Calculated properties

## Nb2Sn3S10 [C2/m], +1.5% shear strain between [010] and [100]
rVV10 results
hole mass (harmonic mean over directions): 1.473 m_e
energy relative to the unstrained cell: -1.792 meV/atom
shear stress: 0.411 GPa

## SnCd<sub>4</sub>Se<sub>4</sub>Te [R3m, #160], on the lattice of SnGe4Se4Te
rev-vdW-DF2 results
density of states within about 0.2 eV of the Fermi level: 0.147 states/eV per atom